* YMn2B2 (I4/mmm): GGA-PBEsol lowest zone-centre optic mode frequency (negative when imaginary) 183.7 cm^-1
* Ba₂Pt₆GaAs (R3̄m): PET-OMat-S (machine-learned potential) lowest zone-centre optic mode frequency (negative when imaginary) 41.83 cm^-1
* Sc₄Bi₂O (I4/mmm): GGA-PBEsol lowest zone-centre optic mode frequency (negative when imaginary) 58.47 cm^-1
* Ba₅Sr₄ (I4/mmm): PET-MAD-S 1.6 (machine-learned potential) lowest zone-centre optic mode frequency (negative when imaginary) 19.40 cm^-1